First-principles data

Formula; Symmetry; System; Theory; Result
Pt9AlSn2; P4/mmm; substitutional Zn impurity at the Pt site (Zn_Pt) (site 3 of 4), 1-in-36 replacement; r2SCAN meta-GGA; "lattice constant a 3.988 Å; lattice constant c 11.90 Å; mean distance from the doped site to its 12 nearest neighbours 2.814 Å; change in volume per atom -0.047 %"
hcp metallic silver; -; substitutional Sb atom (Sb_Ag), x_Sb = 2.08%; r2SCAN meta-GGA; "lattice constant a 2.908 Å; lattice constant c 4.773 Å; mean distance from the doped site to its 12 nearest neighbours 2.962 Å; change in volume per atom 0.804 %"
Ba2SrNBi; P2/m; -; GGA-PBEsol; "lattice constant a 5.218 Å; lattice constant b 5.463 Å; lattice constant c 5.461 Å"
Co2PdNi5; R3m; -; r2SCAN meta-GGA; "lattice constant a 2.526 Å; lattice constant c 48.84 Å"